First-principles data

LC-ωPBE-D3(BJ)/SMD//B3LYP-D4 run on aqueous-phase scission of the Si-O linkage by HF2⁻ in the Si(CH3)3-OH cluster representing an organosilicate low-κ dielectric, 3 further explicit waters, etchant at 1 mol/L, direct path with no adduct (remark: this method missed its lab check) finished: reactant-complex free energy at 25 °C, referenced to the free reactants = 23.5 kJ mol⁻¹, Gibbs free energy of the transition state (Si–F formation, Si–O cleavage and H transfer) relative to the separated reactants at 25 °C = 82.4 kJ mol⁻¹, ΔG of the product complex vs. separated reactants (25 °C) = 25.3 kJ mol⁻¹
ωB97M-V/C-PCM//B3LYP-D4 run on oxidation of the Si-Si bond in the silicon cluster model SiH2(OH)-SiH2SiH3 by H2O2 in aqueous solution, 3 further explicit waters, etchant at 1 mol/L, multistep oxidation (remark: this method missed its lab check) finished: reactant-complex free energy at 25 °C, referenced to the free reactants = 22.4 kJ mol⁻¹, Gibbs energy of activation for TS1 measured from the separated reactants (Si-O formation and H transfer, 25 °C) = 79.6 kJ mol⁻¹, relative Gibbs energy of the intermediate adduct (25 °C, separated reactants taken as zero) = 80.8 kJ mol⁻¹, Gibbs free energy change from the separate reactants to transition state 2 (Si–O bond formation, Si–Si and O–O bond rupture, H transfer) at 25 °C = 107.9 kJ mol⁻¹, ΔG of the product complex vs. separated reactants (25 °C) = -506.2 kJ mol⁻¹
LC-ωPBE-D3(BJ)/SMD//B3LYP-D4 run on aqueous cleavage of the Si-N bond of Si(NH2)2(OH)-NHSiH3 (a cluster model of silicon nitride) by acetic acid, 3 further explicit waters, etchant at 1 mol/L, associative path (remark: this method missed its lab check) finished: reactant-complex free energy at 25 °C, referenced to the free reactants = 3.0 kJ mol⁻¹, ΔG of TS1 for Si-O bond formation at 25 °C with respect to the separate reactants = 36.5 kJ mol⁻¹, ΔG for forming the first intermediate, an adduct, from the separate reactants at 25 °C = 3.8 kJ mol⁻¹, Gibbs free energy of the second transition state (H transfer) relative to the separated reactants at 25 °C = 14.5 kJ mol⁻¹, Gibbs energy ΔG of the 2nd intermediate (addition complex) relative to the infinitely separated reactants at 25 °C = -11.9 kJ mol⁻¹, free energy of adduct intermediate IM3 with respect to the isolated reactants at 25 °C = -45.1 kJ mol⁻¹
LC-ωPBE-D3(BJ)/SMD//B3LYP-D4 run on breaking of the Ge-Si bond in a cluster model of SiGe, GeH3-SiH3, on reaction with HF in the aqueous phase, 3 further explicit waters, etchant at 1 mol/L, direct path with no adduct (remark: this method missed its lab check) finished: reactant-complex free energy at 25 °C, referenced to the free reactants = 25.4 kJ mol⁻¹, Gibbs free energy of the transition state (Ge–F formation, Ge–Si cleavage and H transfer) relative to the separated reactants at 25 °C = 177.5 kJ mol⁻¹, ΔG of the product complex vs. separated reactants (25 °C) = 20.2 kJ mol⁻¹
PBE0-D3(BJ)/SMD//B3LYP-D4 run on Si-N bond-breaking reaction in wet etching of silicon nitride by aqueous F⁻ (cluster model Si(NH2)2F-NH2), 3 further explicit waters, etchant at 1 mol/L, associative path (remark: this method missed its lab check) finished: reactant-complex free energy at 25 °C, referenced to the free reactants = 30.8 kJ mol⁻¹, ΔG of TS1 for Si-O bond formation at 25 °C with respect to the separate reactants = 66.4 kJ mol⁻¹, ΔG for forming the first intermediate, an adduct, from the separate reactants at 25 °C = 51.9 kJ mol⁻¹, Gibbs free energy of TS2 (2 H transfers) relative to the separated reactants at 25 °C = 64.1 kJ mol⁻¹, Gibbs energy ΔG of the 2nd intermediate (addition complex) relative to the infinitely separated reactants at 25 °C = -8.0 kJ mol⁻¹, free energy of adduct intermediate IM3 with respect to the isolated reactants at 25 °C = -3.3 kJ mol⁻¹
LC-ωPBE-D3(BJ)/SMD//B3LYP-D4 run on aqueous oxidation of the Si-Si bond of Si(AsH2)(SiH3)(OH)-SiH3 (a cluster model of silicon with arsenic) by HO2⁻, 3 further explicit waters, etchant at 1 mol/L, multistep oxidation (remark: this method missed its lab check) finished: reactant-complex free energy at 25 °C, referenced to the free reactants = -13.2 kJ mol⁻¹, ΔG of TS1 for Si-O bond formation at 25 °C with respect to the separate reactants = 24.2 kJ mol⁻¹, relative Gibbs energy of the intermediate adduct (25 °C, separated reactants taken as zero) = 5.6 kJ mol⁻¹, Gibbs free energy change from the separate reactants to transition state 2 (Si–O bond formation, Si–Si and O–O bond rupture, H transfer) at 25 °C = 37.3 kJ mol⁻¹, ΔG of the product complex vs. separated reactants (25 °C) = -527.5 kJ mol⁻¹
ωB97M-V/SMD//B3LYP-D4 run on the aqueous cleavage of the Si-O bond of Si(OSiH3)2(OH)-OSiH3 (a cluster model of SiO2) by F⁻, 3 further explicit waters, etchant at 1 mol/L, associative path (remark: this method missed its lab check) finished: reactant-complex free energy at 25 °C, referenced to the free reactants = 20.8 kJ mol⁻¹, ΔG of TS1 for Si-F bond formation at 25 °C with respect to the separate reactants = 31.4 kJ mol⁻¹, relative Gibbs energy of the intermediate adduct (25 °C, separated reactants taken as zero) = 22.8 kJ mol⁻¹, G(TS2) − G(separated reactants) for the Si–O bond-breaking step at 25 °C = 73.8 kJ mol⁻¹, ΔG of the product complex vs. separated reactants (25 °C) = 31.3 kJ mol⁻¹
ωB97M-V/SMD//B3LYP-D4 run on Si-N bond-breaking reaction in wet etching of silicon nitride by aqueous F⁻ (cluster model Si(NH2)3-N(SiH3)2), 3 further explicit waters, etchant at 1 mol/L, associative path (remark: this method missed its lab check) finished: reactant-complex free energy at 25 °C, referenced to the free reactants = 28.4 kJ mol⁻¹, ΔG of TS1 for Si-F bond formation at 25 °C with respect to the separate reactants = 53.2 kJ mol⁻¹, relative Gibbs energy of the intermediate adduct (25 °C, separated reactants taken as zero) = 49.5 kJ mol⁻¹, G(TS2) − G(separated reactants) for the Si–N bond-breaking step at 25 °C = 85.8 kJ mol⁻¹, ΔG of the product complex vs. separated reactants (25 °C) = 14.4 kJ mol⁻¹
LC-ωPBE-D3(BJ)/SMD//B3LYP-D4 run on hydrolysis of the Ge–Si bond in the SiGe cluster model GeHF2-SiH3 by H2O in aqueous solution, 3 further explicit waters, in pure water, associative path (remark: this method missed its lab check) finished: reactant-complex free energy at 25 °C, referenced to the free reactants = 17.4 kJ mol⁻¹, Gibbs energy of activation for TS1 measured from the separated reactants (Ge-O formation and H transfer, 25 °C) = 66.8 kJ mol⁻¹, relative Gibbs energy of the intermediate adduct (25 °C, separated reactants taken as zero) = 30.7 kJ mol⁻¹, ΔG(separated reactants → TS2) for Ge–Si bond cleavage with transfer of hydrogen at 25 °C = 172.8 kJ mol⁻¹, ΔG of the product complex vs. separated reactants (25 °C) = 1.2 kJ mol⁻¹
ωB97M-V/SMD//B3LYP-D4 run on HF-mediated Si–N bond cleavage in the Si(NH2)(OH)2-NHSiH3 cluster model of SiN_x in water, 3 further explicit waters, etchant at 1 mol/L, associative path (remark: this method missed its lab check) finished: reactant-complex free energy at 25 °C, referenced to the free reactants = -0.3 kJ mol⁻¹, ΔG of TS1 for Si-F bond formation at 25 °C with respect to the separate reactants = 15.7 kJ mol⁻¹, ΔG for forming the first intermediate, an adduct, from the separate reactants at 25 °C = -46.8 kJ mol⁻¹, Gibbs energy ΔG of the 2nd intermediate (addition complex) relative to the infinitely separated reactants at 25 °C = 14.7 kJ mol⁻¹, free energy of adduct intermediate IM3 with respect to the isolated reactants at 25 °C = -9.6 kJ mol⁻¹, ΔG(TS4) vs. separated reactants (Si–N cleavage, 25 °C) = -2.0 kJ mol⁻¹
r2SCAN-D4/SMD//B3LYP-D4 run on attack of aqueous F⁻, accompanied by NH4⁺, on SiGe (modeled by the SiH2(GeH3)-GeH3 cluster) with rupture of the Si–Ge bond, 3 further explicit waters, etchant at 1 mol/L, its parts already together, direct path with no adduct (remark: this method missed its lab check) finished: reactant-complex free energy at 25 °C, referenced to the free reactants = 30.1 kJ mol⁻¹, Gibbs energy of the first intermediate relative to the separated reactants (with the bond broken and a new group on the center, 25 °C) = 76.2 kJ/mol, Gibbs free energy of the second intermediate (bond cleaved, new group on the central atom) relative to the separated reactants at 25 °C = 80.5 kJ mol⁻¹, ΔG‡ for H transfer via TS3 measured from the separated reactants at 25 °C = 80.5 kJ mol⁻¹, ΔG of the product complex vs. separated reactants (25 °C) = -3.8 kJ mol⁻¹
LC-ωPBE-D3(BJ)/SMD//B3LYP-D4 run on SiO2 etching in water (cluster Si(OH)2F-OSi(OH)3, Si-O bond broken by 2 HF), 3 further explicit waters, etchant at 1 mol/L, its parts already together, associative path (remark: this method missed its lab check) finished: reactant-complex free energy at 25 °C, referenced to the free reactants = 22.1 kJ mol⁻¹, Gibbs energy of activation for TS1 measured from the separated reactants (Si-F formation and H transfer, 25 °C) = 44.4 kJ mol⁻¹, ΔG for forming the first intermediate, an adduct, from the separate reactants at 25 °C = 24.2 kJ mol⁻¹, Gibbs free energy of the second transition state (H transfer) relative to the separated reactants at 25 °C = 42.3 kJ mol⁻¹, Gibbs energy ΔG of the 2nd intermediate (addition complex) relative to the infinitely separated reactants at 25 °C = 42.3 kJ mol⁻¹, ΔG of the product complex vs. separated reactants (25 °C) = 11.0 kJ mol⁻¹
LC-ωPBE-D3(BJ)/SMD//B3LYP-D4 run on aqueous cleavage of the Ge-Ge bond of Ge(GeH3)(OH)2-GeH3 (a cluster model of germanium) by HF with H3O⁺, 3 further explicit waters, etchant at 1 mol/L, its parts already together, associative path (remark: this method missed its lab check) finished: reactant-complex free energy at 25 °C, referenced to the free reactants = 2.9 kJ mol⁻¹, first transition-state Gibbs energy referenced to infinitely separated reactants (germanium–fluorine bond formation and 2 hydrogen transfers, 25 °C) = 33.8 kJ mol⁻¹, ΔG for forming the first intermediate, an adduct, from the separate reactants at 25 °C = 11.8 kJ mol⁻¹, TS2 free energy relative to the sum of the isolated reactants (Ge-Ge breaking, transfer of 2 H, T = 25 °C) = 163.6 kJ mol⁻¹, Gibbs free energy of the second intermediate (bond cleaved, new group on the central atom) relative to the separated reactants at 25 °C = 159.7 kJ mol⁻¹, ΔG of the product complex vs. separated reactants (25 °C) = -6.8 kJ mol⁻¹
ωB97M-V/SMD//B3LYP-D4 run on aqueous cleavage of the Si-O bond of Si(CH3)(OH)2-OSiH3 (a cluster model of a low-k organosilicate) by HO2⁻ (keeping its O-O bond), 3 further explicit waters, etchant at 1 mol/L, associative path (remark: this method missed its lab check) finished: reactant-complex free energy at 25 °C, referenced to the free reactants = -9.2 kJ mol⁻¹, ΔG of TS1 for Si-O bond formation at 25 °C with respect to the separate reactants = 26.9 kJ mol⁻¹, relative Gibbs energy of the intermediate adduct (25 °C, separated reactants taken as zero) = 18.5 kJ mol⁻¹, G(TS2) − G(separated reactants) for the Si–O bond-breaking step at 25 °C = 50.6 kJ mol⁻¹, ΔG of the product complex vs. separated reactants (25 °C) = 6.6 kJ mol⁻¹
ωB97M-V/C-PCM//B3LYP-D4 run on the aqueous cleavage of the Si-N bond of Si(NH2)2F-NHSiH3 (a cluster model of silicon nitride) by HF2⁻, 3 further explicit waters, etchant at 1 mol/L, associative path (remark: this method missed its lab check) finished: reactant-complex free energy at 25 °C, referenced to the free reactants = 29.1 kJ mol⁻¹, ΔG of TS1 for Si-F bond formation at 25 °C with respect to the separate reactants = 53.1 kJ mol⁻¹, ΔG for forming the first intermediate, an adduct, from the separate reactants at 25 °C = -21.1 kJ mol⁻¹, relative free energy of TS2 at 25 °C (Si-F bond formation, separated reactants taken as zero) = 23.1 kJ mol⁻¹, Gibbs energy ΔG of the 2nd intermediate (addition complex) relative to the infinitely separated reactants at 25 °C = -3.4 kJ mol⁻¹, ΔG‡ for H transfer via TS3 measured from the separated reactants at 25 °C = 16.4 kJ mol⁻¹
LC-ωPBE-D3(BJ)/SMD//B3LYP-D4 run on the aqueous cleavage of the Zr-N bond of Zr(OH)3-NH2 (a cluster model of the oxidised surface of a nitride of Zr) by HF, 3 further explicit waters, etchant at 1 mol/L, a path on which the metal first binds the new group (remark: this method missed its lab check; includes the metal's uptake of water; the metal may hold too few waters) finished: reactant-complex free energy at 25 °C, referenced to the free reactants = -111.6 kJ mol⁻¹, ΔG of TS1 for Zr-F bond formation at 25 °C with respect to the separate reactants = -69.8 kJ mol⁻¹, G(intermediate) − G(separated reactants) at 25 °C (bond intact, new non-aqua ligand on the metal) = -144.6 kJ mol⁻¹, G(TS2) − G(separated reactants) for the Zr–N bond-breaking step at 25 °C = -93.7 kJ mol⁻¹, ΔG of the product complex vs. separated reactants (25 °C) = -134.3 kJ mol⁻¹
LC-ωPBE-D3(BJ)/SMD//B3LYP-D4 run on the aqueous cleavage of the Si-O bond of Si(C2H5)(OH)2-OSiH3 (a cluster model of a low-k film or a silane's monolayer) by water (helped by H3PO4), 3 further explicit waters, etchant at 1 mol/L, associative path (remark: this method missed its lab check) finished: reactant-complex free energy at 25 °C, referenced to the free reactants = 17.8 kJ mol⁻¹, ΔG of TS1 for Si-O bond formation at 25 °C with respect to the separate reactants = 77.8 kJ mol⁻¹, relative Gibbs energy of the intermediate adduct (25 °C, separated reactants taken as zero) = 71.6 kJ mol⁻¹, relative Gibbs energy of TS2 at 25 °C (Si-O cleavage and 2 H transfers, separated reactants set to zero) = 96.7 kJ mol⁻¹, ΔG of the product complex vs. separated reactants (25 °C) = 44.3 kJ mol⁻¹
PBE0-D3(BJ)/SMD//B3LYP-D4 run on Si-O hydrolysis of Si(OH)3-OAl(OH)2(H2O)(aq) by H2O (Al silicate cluster), 3 further explicit waters, in pure water, associative path (remark: this method missed its lab check; includes the metal's uptake of water; the metal may hold too few waters; forms with a further bridge, which can be much lower, were left out) finished: reactant-complex free energy at 25 °C, referenced to the free reactants = -26.4 kJ mol⁻¹, Gibbs energy of activation for TS1 measured from the separated reactants (Si-O formation and H transfer, 25 °C) = 51.5 kJ mol⁻¹, ΔG for forming the first intermediate, an adduct, from the separate reactants at 25 °C = 49.4 kJ mol⁻¹, Gibbs free energy of TS2 (2 H transfers) relative to the separated reactants at 25 °C = 57.4 kJ mol⁻¹, Gibbs energy ΔG of the 2nd intermediate (addition complex) relative to the infinitely separated reactants at 25 °C = 38.8 kJ mol⁻¹, relative Gibbs energy of TS3 (Si-O scission, 25 °C, separated reactants = 0) = 43.6 kJ mol⁻¹
ωB97M-V/C-PCM//B3LYP-D4 run on aqueous cleavage of the Si-N bond of Si(NH2)2-NH in the ring Si(NH2)2NH(SiH2NH) (a cluster model of silicon nitride) by F⁻, 3 further explicit waters, etchant at 1 mol/L, associative path (remark: this method missed its lab check) finished: reactant-complex free energy at 25 °C, referenced to the free reactants = 36.4 kJ mol⁻¹, ΔG of TS1 for Si-F bond formation at 25 °C with respect to the separate reactants = 57.9 kJ mol⁻¹, ΔG for forming the first intermediate, an adduct, from the separate reactants at 25 °C = 23.8 kJ mol⁻¹, Gibbs free energy of the second transition state (H transfer) relative to the separated reactants at 25 °C = 31.7 kJ mol⁻¹, Gibbs energy ΔG of the 2nd intermediate (addition complex) relative to the infinitely separated reactants at 25 °C = 26.5 kJ mol⁻¹, ΔG of the product complex vs. separated reactants (25 °C) = -56.9 kJ mol⁻¹
ωB97M-V/C-PCM//B3LYP-D4 run on Si–N bond-breaking step in wet etching of silicon nitride by aqueous H3PO4 (SiF-NH at one corner of a Si4(NH)6 cage cluster, H at the others), 3 further explicit waters, etchant at 1 mol/L, associative path (remark: this method missed its lab check) finished: reactant-complex free energy at 25 °C, referenced to the free reactants = 3.9 kJ mol⁻¹, ΔG of TS1 for Si-O bond formation at 25 °C with respect to the separate reactants = 34.8 kJ mol⁻¹, ΔG for forming the first intermediate, an adduct, from the separate reactants at 25 °C = -13.5 kJ mol⁻¹, Gibbs energy ΔG of the 2nd intermediate (addition complex) relative to the infinitely separated reactants at 25 °C = -14.4 kJ mol⁻¹, ΔG of the product complex vs. separated reactants (25 °C) = -130.1 kJ mol⁻¹
PBE0-D3(BJ)/SMD//B3LYP-D4 run on Si–N bond cleavage by HF at Si(NH2)2-NH in the Si(NH2)2NH(SiH2NH)3 ring (silicon nitride cluster model) in aqueous solution, 3 further explicit waters, etchant at 1 mol/L, associative path (remark: this method missed its lab check) finished: reactant-complex free energy at 25 °C, referenced to the free reactants = -2.7 kJ mol⁻¹, ΔG of TS1 for Si-F bond formation at 25 °C with respect to the separate reactants = 19.6 kJ mol⁻¹, ΔG for forming the first intermediate, an adduct, from the separate reactants at 25 °C = -43.9 kJ mol⁻¹, Gibbs energy ΔG of the 2nd intermediate (addition complex) relative to the infinitely separated reactants at 25 °C = 11.3 kJ mol⁻¹, ΔG‡ for H transfer via TS3 measured from the separated reactants at 25 °C = 11.5 kJ mol⁻¹, free energy of adduct intermediate IM3 with respect to the isolated reactants at 25 °C = 2.1 kJ mol⁻¹
r2SCAN-D4/SMD//B3LYP-D4 run on aqueous cleavage of the Si-F bond of Si(OSiH3)3-F (a cluster model of fluorinated SiO2) by H3PO4, 3 further explicit waters, etchant at 1 mol/L, associative path (remark: this method missed its lab check) finished: reactant-complex free energy at 25 °C, referenced to the free reactants = 27.7 kJ mol⁻¹, relative Gibbs energy of the intermediate adduct (25 °C, separated reactants taken as zero) = 40.6 kJ mol⁻¹, ΔG(separated reactants → TS2) for Si–F bond cleavage with transfer of hydrogen at 25 °C = 63.3 kJ mol⁻¹, ΔG of the product complex vs. separated reactants (25 °C) = 33.5 kJ mol⁻¹
r2SCAN-D4/SMD//B3LYP-D4 run on breaking of the Si-N bond of the SiN_x model cluster Si(NH2)(OH)2-NH2 by the HF/H3O⁺ pair in water, 3 further explicit waters, etchant at 1 mol/L, its parts already together, associative path (remark: this method missed its lab check) finished: reactant-complex free energy at 25 °C, referenced to the free reactants = -27.7 kJ mol⁻¹, ΔG of TS1 for Si-O bond formation at 25 °C with respect to the separate reactants = -16.5 kJ mol⁻¹, ΔG for forming the first intermediate, an adduct, from the separate reactants at 25 °C = -44.8 kJ mol⁻¹, Gibbs free energy of TS2 (2 H transfers) relative to the separated reactants at 25 °C = -37.6 kJ mol⁻¹, Gibbs energy ΔG of the 2nd intermediate (addition complex) relative to the infinitely separated reactants at 25 °C = -94.9 kJ mol⁻¹, Gibbs free energy at 25 °C of the 3rd activated complex (Si-F bond making plus 3 hydrogen transfers) minus that of the isolated reactants = -49.3 kJ mol⁻¹
PBE0-D3(BJ)/SMD//B3LYP-D4 run on hydrolysis of the Si–C bond of Si(OH)3-CH3 (a low-k organosilicate cluster model) in aqueous solution, 3 further explicit waters, in pure water, associative path (remark: this method missed its lab check) finished: reactant-complex free energy at 25 °C, referenced to the free reactants = 10.0 kJ mol⁻¹, relative Gibbs energy of the intermediate adduct (25 °C, separated reactants taken as zero) = 109.6 kJ mol⁻¹, free energy of the second transition state (Si–C bond breaking and hydrogen transfer) relative to the isolated reactants at 25 °C = 201.1 kJ mol⁻¹, ΔG of the product complex vs. separated reactants (25 °C) = -71.3 kJ mol⁻¹
ωB97M-V/C-PCM//B3LYP-D4 run on breaking of the Ge-O bond in a cluster model of GeO2, GeCl3-OGeH3, on reaction with H3PO4 in the aqueous phase, 3 further explicit waters, etchant at 1 mol/L, associative path (remark: this method missed its lab check) finished: reactant-complex free energy at 25 °C, referenced to the free reactants = 45.1 kJ mol⁻¹, ΔG of TS1 for Ge-O bond formation at 25 °C with respect to the separate reactants = 34.2 kJ mol⁻¹, ΔG for forming the first intermediate, an adduct, from the separate reactants at 25 °C = 18.1 kJ mol⁻¹, Gibbs free energy of TS2 (2 H transfers) relative to the separated reactants at 25 °C = 46.4 kJ mol⁻¹, Gibbs energy ΔG of the 2nd intermediate (addition complex) relative to the infinitely separated reactants at 25 °C = 48.5 kJ mol⁻¹, relative Gibbs energy of TS3 (Ge-O scission, 25 °C, separated reactants = 0) = 56.1 kJ mol⁻¹
ωB97M-V/SMD//B3LYP-D4 run on splitting of the Si–O linkage of Si(OSiH3)2(NH2)-OSiH3 (a molecular model of silicon oxynitride) by the HF2⁻ anion in aqueous media, 3 further explicit waters, etchant at 1 mol/L, associative path (remark: this method missed its lab check) finished: reactant-complex free energy at 25 °C, referenced to the free reactants = 42.5 kJ mol⁻¹, ΔG for forming the first intermediate, an adduct, from the separate reactants at 25 °C = -24.3 kJ mol⁻¹, relative free energy of TS2 at 25 °C (Si-F bond formation, separated reactants taken as zero) = 4.9 kJ mol⁻¹, Gibbs energy ΔG of the 2nd intermediate (addition complex) relative to the infinitely separated reactants at 25 °C = -43.0 kJ mol⁻¹, relative Gibbs energy of TS3 (Si-O scission, 25 °C, separated reactants = 0) = 30.7 kJ mol⁻¹, ΔG of the product complex vs. separated reactants (25 °C) = -16.8 kJ mol⁻¹
ωB97M-V/C-PCM//B3LYP-D4 run on aqueous cleavage of the Si-O bond of Si(OH)2-O in the ring Si(OH)2O(SiH2O) (a cluster model of strained SiO2) by water, 3 further explicit waters, in pure water, associative path (remark: this method missed its lab check) finished: reactant-complex free energy at 25 °C, referenced to the free reactants = 7.8 kJ mol⁻¹, ΔG of TS1 for Si-O bond formation at 25 °C with respect to the separate reactants = 19.3 kJ mol⁻¹, ΔG for forming the first intermediate, an adduct, from the separate reactants at 25 °C = 7.8 kJ mol⁻¹, Gibbs energy ΔG of the 2nd intermediate (addition complex) relative to the infinitely separated reactants at 25 °C = 27.7 kJ mol⁻¹, relative Gibbs energy of TS3 (Si-O scission, 25 °C, separated reactants = 0) = 43.4 kJ mol⁻¹, ΔG of the product complex vs. separated reactants (25 °C) = -88.6 kJ mol⁻¹
r2SCAN-D4/SMD//B3LYP-D4 run on breaking of the Si-O bond in a cluster model of SiO2, Si(OH)3-OSiH3, on reaction with H3PO4 in the aqueous phase, 3 further explicit waters, etchant at 1 mol/L, associative path (remark: this method missed its lab check) finished: reactant-complex free energy at 25 °C, referenced to the free reactants = 13.8 kJ mol⁻¹, ΔG of TS1 for Si-O bond formation at 25 °C with respect to the separate reactants = 42.7 kJ mol⁻¹, ΔG for forming the first intermediate, an adduct, from the separate reactants at 25 °C = 36.9 kJ mol⁻¹, Gibbs energy ΔG of the 2nd intermediate (addition complex) relative to the infinitely separated reactants at 25 °C = 65.6 kJ mol⁻¹, ΔG of the product complex vs. separated reactants (25 °C) = 22.9 kJ mol⁻¹
ωB97M-V/C-PCM//B3LYP-D4 run on aqueous cleavage of the Si-Si bond of SiH2(OH)-SiH2BH3⁻ (a cluster model of boron-doped silicon) by F⁻, 3 further explicit waters, etchant at 1 mol/L, associative path (remark: this method missed its lab check; continuum solvation is poor at so high a charge) finished: reactant-complex free energy at 25 °C, referenced to the free reactants = 28.4 kJ mol⁻¹, ΔG of TS1 for Si-F bond formation at 25 °C with respect to the separate reactants = 68.2 kJ mol⁻¹, relative Gibbs energy of the intermediate adduct (25 °C, separated reactants taken as zero) = 56.0 kJ mol⁻¹, TS2 free energy relative to the sum of the isolated reactants (Si-Si breaking, transfer of 2 H, T = 25 °C) = 120.8 kJ mol⁻¹, ΔG of the product complex vs. separated reactants (25 °C) = -71.7 kJ mol⁻¹
LC-ωPBE-D3(BJ)/SMD//B3LYP-D4 run on OH⁻-mediated Si–N bond breaking in the Si(OH)3-N(SiH3)2 cluster model of silicon nitride in water, 3 further explicit waters, etchant at 1 mol/L, associative path (remark: this method missed its lab check) finished: reactant-complex free energy at 25 °C, referenced to the free reactants = -13.9 kJ mol⁻¹, Gibbs energy of activation for TS1 measured from the separated reactants (Si-O formation and H transfer, 25 °C) = 51.5 kJ mol⁻¹, relative Gibbs energy of the intermediate adduct (25 °C, separated reactants taken as zero) = 22.2 kJ mol⁻¹, ΔG(separated reactants → TS2) for Si–N bond cleavage with transfer of hydrogen at 25 °C = 64.6 kJ mol⁻¹, ΔG of the product complex vs. separated reactants (25 °C) = -28.8 kJ mol⁻¹
LC-ωPBE-D3(BJ)/SMD//B3LYP-D4 run on ethylenediamine-promoted Si–Ge bond hydrolysis of the SiGe cluster model Si(GeH3)(OH)2-GeH3 in water, 3 further explicit waters, etchant at 1 mol/L, associative path (remark: this method missed its lab check) finished: reactant-complex free energy at 25 °C, referenced to the free reactants = -4.0 kJ mol⁻¹, Gibbs energy of activation for TS1 measured from the separated reactants (Si-O formation and H transfer, 25 °C) = 42.4 kJ mol⁻¹, ΔG for forming the first intermediate, an adduct, from the separate reactants at 25 °C = 30.9 kJ mol⁻¹, Gibbs free energy of the second intermediate (bond cleaved, new group on the central atom) relative to the separated reactants at 25 °C = -7.8 kJ mol⁻¹, ΔG‡ for H transfer via TS3 measured from the separated reactants at 25 °C = 4.0 kJ mol⁻¹, ΔG of the product complex vs. separated reactants (25 °C) = -92.2 kJ mol⁻¹
ωB97M-V/SMD//B3LYP-D4 run on aqueous cleavage of the Si-O bond of Si(CH3)-O at a corner of the cage Si4O6, whose other corners bear H (a cluster model of a low-k organosilicate) by F⁻, 3 further explicit waters, etchant at 1 mol/L, associative path (remark: this method missed its lab check) finished: reactant-complex free energy at 25 °C, referenced to the free reactants = 40.8 kJ mol⁻¹, ΔG of TS1 for Si-F bond formation at 25 °C with respect to the separate reactants = 42.0 kJ mol⁻¹, relative Gibbs energy of the intermediate adduct (25 °C, separated reactants taken as zero) = 24.2 kJ mol⁻¹, G(TS2) − G(separated reactants) for the Si–O bond-breaking step at 25 °C = 34.8 kJ mol⁻¹, ΔG of the product complex vs. separated reactants (25 °C) = -26.4 kJ mol⁻¹